DFT results

silanol-terminated alpha-quartz SiO2 (0001) surface, 9.7 OH nm⁻², all geminal, etch step (*O)2Si(OH)2 + HI(g) → (*O)2SiI(OH) + H2O(g) (HI replacing OH), 1.44 nm² cell
functional: r2SCAN+rVV10
remark: the saddle covers only a later part of the step
Bader charge of the reacting Si at the TS: 3.09 e
Bader charge of the reacting O at the TS: -1.21 e
Bader charge of the reacting I at the TS: -0.56 e
Bader charge of the reacting H at the TS: 0.58 e

amorphous Si3N4 with 4.3×10¹⁴ cm⁻² NH2 and 4.3×10¹⁴ cm⁻² NH, reaction [C5H7O2]* + TiCl4 → Cl* + [C5H7O2]TiCl3 at a full inhibitor layer of acetylacetone (enol) (bound by Hacac + NH2* → C5H7O2* + NH3; 3.4 per nm²), less one molecule per cell,, 1.16 nm² cell
functional: r2SCAN+rVV10
remark: one patch of a glass that a learned potential made; the slab has a lower form
net Bader charge of the reacting Si atom at the TS: 3.10 e
net Bader charge of the reacting O atom at the TS: -1.29 e
net Bader charge of the reacting Ti atom at the TS: 2.14 e
net Bader charge of the reacting Cl atom at the TS: -0.64 e